Calculations on a sheet of Sb2Te3 (-0.8% uniaxial strain along a shortest lattice vector) with DFT-PBE yield a valence band maximum below the vacuum level of 5.00 eV.